crystal, system, method, remark, closest Cl–Ti contact distance to the surface [angstrom], d_max(Cl–Ti) to the surface [angstrom], height z (z = 0 at the top heavy atom of the adsorbate-free surface) [angstrom]
bare Ti(0001), "Cl atom (bonded to 3 Ti of the surface) of the adsorbed product of the step MoCl5 → MoCl4* + Cl*, coverage 0.84 per nm²", r²SCAN+rVV10, the product may have lower forms, 2.45, 2.53, 1.9